Simulation summary

Within r2SCAN, an ultrathin sheet of InC12 (remark: doubtful) is found to have a thickness excluding van der Waals radii of 6.705 Å and an average distance from the In site to its 12 nearest neighbors of 3.640 Å.